First-principles data

formula & case & theory & remark & Gibbs energy of reaction at 25 °C [kJ/mol] \\
\hline
the aqueous reaction Si(CH3)(OSiH3)3 + NH3 → Si(CH3)(NH2)(OSiH3)2 + SiH3(OH) & undissociated molecules at 1 mol/L in pure water, no explicit solvent & ωB97M-V/C-PCM//B3LYP-D4 & checked against only a few measurements & 60.9 \\